Calculations on Al1 F4 H1 in P2<sub>1</sub>/c with r2SCAN meta-GGA yield a density of 2.73 g/cm³ and a cohesive energy of 4.68 eV/atom.